DFT results

crystal & symmetry & case & method & remark & result \\
\hline
amorphous In-Zn-O with In:Zn = 1:1 & - & Zn atom (bonded to 4 O; 3.26 Å from the defect) at an O vacancy (charge +2; the missing O was bonded to 1 In and 3 Zn; nearest metals Zn at 1.9 Å, In at 2.1 Å, Zn at 2.2 Å, Zn at 3.1 Å and Zn at 3.2 Å) & HSE06 on r2SCAN geometries & such values missed their lab check; a learned potential made the glass & ⁶⁷Zn quadrupolar coupling constant C_Q -23.0 MHz \\
Si-H bond cleavage in Si(SiH3)3-H (Si cluster model) by aqueous F⁻ & - & direct reaction in 1 M etchant without forming an adduct, 3 extra explicit solvent waters & ωB97M-V/SMD//B3LYP-D4 & this method missed its lab check & gas-phase electronic term ΔE‡_gas of the Gibbs energy of activation at 25 °C 61.4 kJ/mol; implicit solvation term in ΔG‡ (25 °C) 22.2 kJ/mol; ZPE contribution to ΔG‡ at 25 °C -6.1 kJ/mol; thermal enthalpy contribution to the Gibbs free energy of activation at 25 °C 1.9 kJ/mol; ΔG‡ − ΔH‡ at 25 °C (entropic term, −TΔS‡) 50.3 kJ/mol \\
electron-impact fragmentation of MoBr2(CO) gas into the cation MoBr(CO)⁺ and the atomic anion Br⁻ & - & - & B2GP-PLYP-D3(BJ)//ωB97X-D3(BJ) & not checked against measurements & thermochemical reaction threshold ΔE(0 K) 7.70 eV \\
LaIr3 & R-3m & crystal structure from r2SCAN & DFT (r2SCAN) & - & G/A (ballistic) across (0001) 0.423 ×10¹⁵ S/m²; G/A (ballistic) across (10-10) 0.444 ×10¹⁵ S/m²; G/A (ballistic) across (11-20) 0.443 ×10¹⁵ S/m²; G/A (ballistic) across (10-11) 0.445 ×10¹⁵ S/m² \\
HfSi(210) surface reaction CH3NH2* → CH3NH* + H* (Si-terminated slab, cell edges b < c < a) & - & - & rev-vdW-DF2 & this method missed its lab check & reaction barrier measured from the adsorbed reactant 1.12 eV; E_TS relative to the gas-phase reactant -0.37 eV \\
S-substitutional Ge in freestanding ML 2H-MoS2 & - & - & rev-vdW-DF2 & such values missed their lab check & ε(2-/1-) − E_v 1.92 eV; E_c − ε(2-/1-) -0.19 eV; vacuum-aligned ε(-1/-2) -4.24 eV \\
In2O3 (Ia-3) at a substitutional Lu doping level of 1.9×10²¹/cm³ (6.25% of In positions) & - & r2SCAN cell dimensions of the dopant-free crystal, periodic neutral dopants on 6-coordinate sites with O ligands, local point group 2, spin-orbit effects excluded & LAK on r2SCAN geometries & not checked against measurements; another form is close in energy, and other methods may prefer it & number of free carriers per dopant atom in the host bands 0.00 \\
a single Cu adatom on bare TiN(111), ending in Ti & - & - & RPBE & the same calculation in r2SCAN+rVV10 missed its lab check on metal adatoms; the program warned about an electronic state; the slab's magnetism may be an artefact & adatom binding energy relative to the free atom (negative = bound) -3.096 eV \\
gaseous n-C3F7OCH3 & - & name: heptafluoropropyl methyl ether & ωB97M-V//ωB97X-D3(BJ) & - & proportion of O 2p character in the vertically ionised molecular orbital 65 %; proportion of H 1s character in the vertically ionised molecular orbital 14 %; proportion of C 2p character in the vertically ionised molecular orbital 10 %; proportion of F 2p character in the vertically ionised molecular orbital 9 %; √⟨r²⟩ of the orbital emptied upon vertical ionization 1.4 Å \\
β-Si3N4 & P63/m & interstitial Si, charge +3, spin 1/2, about Cs symmetry, nucleus: N with 3 Si at 1.76 to 1.80 Å, 2.29 Å from the atom with the most spin & r2SCAN on HSE06 geometries & - & Voronoi spin population of the atom 0.125 electrons \\
the gas-phase dissociation GaH2(SMe)⁻ → GaH2 + SMe⁻ & - & - & ωB97M-V//ωB97X-D3(BJ) & not checked against measurements & ΔE_diss(0 K) 2.08 eV \\
gaseous WHF3⁻ & - & doublet, anion of: trifluorohydridotungsten & ωB97X-D3(BJ) & a ground state's spin is unsure & largest ∠F–W–H 180 degrees \\
B-Ta2O5 & C2/c & interstitial B & DD-RSH-CAM & - & shortest B–O separation, defect charge +3 1.38 Å; shortest B–O separation, defect charge +2 1.36 Å; shortest B–O separation, defect charge +1 1.43 Å \\
the fourth intermediate in the aqueous cleavage of the Si-O bond of Si(OSiH3)F2-OSiH3 (a cluster model of SiO2) by H2PO4⁻ & - & 3 further explicit waters, etchant at 1 mol/L, associative path; at this point: adduct & ωB97M-V/SMD//B3LYP-D4 & - & WBI of the Si–O bond to the leaving group 0.37; IAO charge on the central Si atom 1.89 e; leaving O atom charge (IAO) -0.83 e \\
amorphous HfO2 with 6.7 OH per 100 Å² of surface & - & reaction O-H* + Hf(NMe2)4 → O-Hf(NMe2)3* + HNMe2 (Hf(NMe2)4 = tetrakis(dimethylamido)hafnium) at a full inhibitor layer of butylamine (bound by BuNH2 + OH* → C4H10N* + H2O; 4.2 per nm²), surface cell area 1.19 nm² & HSE06-D3(BJ)//r2SCAN+rVV10 & not checked against measurements; a surface atom is drawn up, over an unknown barrier; an unconfirmed saddle; one patch of a glass that a learned potential made & transition-state energy relative to the separated reactants 1.86 eV; transition-state energy relative to the adsorbed state 2.64 eV; ΔE_TS = E_TS(with inhibitor) − E_TS(without inhibitor), best site on each surface 3.91 eV \\
bare Ru(0001) & - & reaction Ru(EtCp)2 → C14H17Ru* + H* (by C-H scission; Ru(EtCp)2 = bis(ethylcyclopentadienyl)ruthenium) at a full inhibitor layer of (dimethylamino)trimethylsilane (bound by SiMe3(NMe2) → SiC5H14N* + ½ H2; 1.9 per nm²), less one molecule per cell,, 1.57 nm² cell, gas at 10 Pa & transition-state theory on rev-vdW-DF2//r2SCAN+rVV10 & not checked against measurements; an unconfirmed saddle; with estimated vibrations & log10 of the reverse rate constant in s⁻¹ at 250 °C 11.0; base-10 logarithm of the reactive sticking coefficient, 250 °C 0.0 \\